Calculated properties

Crystal, Space group, Theory, Remark, Result
HgIn₂S₄, "I4̄, tetragonal", SevenNet-0+D3(BJ) (machine-learned potential), -, arithmetic mean of the Voigt and Reuss shear moduli 12.69 GPa; VRH Young's modulus 33.66 GPa; stiffness matrix element C11 38.82 GPa; stiffness matrix element C12 27.81 GPa; stiffness matrix element C13 28.17 GPa; stiffness matrix element C33 45.78 GPa
BaPtPb, "P2₁3, cubic", PET-MAD-S 1.6 (machine-learned potential), -, arithmetic mean of the Voigt and Reuss shear moduli 11.09 GPa; VRH Young's modulus 30.72 GPa; stiffness matrix element C11 59.34 GPa; stiffness matrix element C12 37.36 GPa; stiffness matrix element C44 11.15 GPa; polycrystalline Poisson's ratio ν (Hill average) 0.385
NdSCl, "P4/nmm, tetragonal", SevenNet-0 (machine-learned potential), -, arithmetic mean of the Voigt and Reuss shear moduli 26.29 GPa; VRH Young's modulus 70.24 GPa; stiffness matrix element C11 94.88 GPa; stiffness matrix element C12 51.05 GPa; stiffness matrix element C13 54.00 GPa; stiffness matrix element C33 149.8 GPa
Fe₃CoNi₈, "C2/m, monoclinic", MACE-MPA-0 (machine-learned potential), -, "arithmetic mean of the Voigt and Reuss shear moduli 101.1 GPa; VRH Young's modulus 260.7 GPa; polycrystalline Poisson's ratio ν (Hill average) 0.289; longitudinal sound speed in the polycrystalline material 6.290 km s⁻¹; speed of sound (shear waves, polycrystal) 3.426 km s⁻¹; Debye temperature (elastic) 508.9 K"
Na₂AlBO₄, "I4̄, tetragonal", SevenNet-l3i5 (machine-learned potential), -, arithmetic mean of the Voigt and Reuss shear moduli 55.65 GPa; VRH Young's modulus 140.9 GPa; stiffness matrix element C11 210.8 GPa; stiffness matrix element C12 40.24 GPa; stiffness matrix element C13 79.17 GPa; stiffness matrix element C33 110.1 GPa
Hg₂Zn₃SSe₄, "R3m, rhombohedral", PET-MAD-S 1.6 (machine-learned potential), -, arithmetic mean of the Voigt and Reuss shear moduli 21.23 GPa; VRH Young's modulus 56.51 GPa; stiffness matrix element C11 86.05 GPa; stiffness matrix element C12 39.16 GPa; stiffness matrix element C13 36.28 GPa; stiffness matrix element C33 106.6 GPa
AuS, "P2₁/c, monoclinic", PBEsol, -, "arithmetic mean of the Voigt and Reuss shear moduli 19.04 GPa; VRH Young's modulus 50.78 GPa; polycrystalline Poisson's ratio ν (Hill average) 0.334; longitudinal sound speed in the polycrystalline material 2.820 km s⁻¹; speed of sound (shear waves, polycrystal) 1.410 km s⁻¹; Debye temperature (elastic) 173.9 K"
CoAl5, P4/mmm, PET-OMat-S (machine-learned potential), -, arithmetic mean of the Voigt and Reuss shear moduli 30.83 GPa; VRH Young's modulus 83.33 GPa; stiffness matrix element C11 170.2 GPa; stiffness matrix element C12 67.22 GPa; stiffness matrix element C13 62.37 GPa; stiffness matrix element C33 126.7 GPa
MgCdSi₂As₄, "Ama2, orthorhombic", PET-MAD-S 1.6 (machine-learned potential), -, arithmetic mean of the Voigt and Reuss shear moduli 26.81 GPa; VRH Young's modulus 69.62 GPa; highest Gamma-point phonon wavenumber of the calculated cell 442.9 cm^-1; ΔE vs. I4̄ order 92.89 meV/atom; polycrystalline Poisson's ratio ν (Hill average) 0.299; longitudinal sound speed in the polycrystalline material 4.704 km s⁻¹
Ag2CdSnSe2Te2, C2, r2SCAN, -, "arithmetic mean of the Voigt and Reuss shear moduli 13.14 GPa; VRH Young's modulus 35.90 GPa; polycrystalline Poisson's ratio ν (Hill average) 0.366; longitudinal sound speed in the polycrystalline material 3.275 km s⁻¹; speed of sound (shear waves, polycrystal) 1.507 km s⁻¹"
Ba3GeO, Pm-3m, HSE06, -, arithmetic mean of the Voigt and Reuss shear moduli 28.25 GPa; VRH Young's modulus 68.95 GPa; stiffness matrix element C11 80.25 GPa; stiffness matrix element C12 21.54 GPa; stiffness matrix element C44 27.53 GPa; polycrystalline Poisson's ratio ν (Hill average) 0.221
Ta₂VO₆, "P4₂/mnm, tetragonal", PET-OMat-S (machine-learned potential), not the ground state, arithmetic mean of the Voigt and Reuss shear moduli 76.15 GPa; VRH Young's modulus 199.0 GPa; stiffness matrix element C11 228.6 GPa; stiffness matrix element C12 155.3 GPa; stiffness matrix element C13 116.6 GPa; stiffness matrix element C33 312.2 GPa